Computed values

According to r2SCAN+rVV10, a freestanding (110)-oriented cubic fluorite CeO2 (Fm-3m) film 7 cation layers thick (bare) (remark: not checked against measurements; the k-mesh can miss a band edge) has an E_vac − E_CBM(bulk) averaged over both faces of 3.32 eV.